Task: estimate the HSE06 hybrid DFT result for boron-site iron in zinc-blende boron nitride (charge 0, spin 5/2, about Td symmetry, nucleus: B with 4 N at 1.54 to 1.57 Å, 5.13 Å from the atom with the most spin, mean of 12 alike) (remark: in a test radical the isotropic part was over 25% off the all-electron value).
Answer: isotropic hyperfine parameter a for ¹¹B 0.17 MHz and dipolar hyperfine coupling T of ¹¹B (A∥ = a_iso + 2T) 0.18 MHz